DFT results

At the DFT-PBEsol level, La3Cu2 [Fmmm] shows an average volume per atom of 25.1 Å³ per atom.
According to HSE03, AlHf2Si2 [Immm] has an average volume per atom of 16.7 Å³ per atom.
According to r2SCAN+rVV10, La4Si3GeO14 [Pm] has an average volume per atom of 14.9 Å³ per atom.
According to OFR2, VCsOBrCl3 [P1] (+1% biaxial strain in the (100) plane) has an average volume per atom of 27.3 Å³ per atom.
According to r2SCANh, MgSr2BN3 [P4/mmm] has an average volume per atom of 15.8 Å³ per atom.
At the DFT-r2SCAN level, Cu2ZnSiSe2Te2 [Fmm2] shows an average volume per atom of 23.8 Å³ per atom.
According to r2SCAN+D3(BJ), AlSeH [P1] has an average volume per atom of 21.4 Å³ per atom.
According to DFT (LDA), Al2TeSe4 [I4/m] (-1% biaxial strain in the (001) plane) has an average volume per atom of 23.7 Å³ per atom.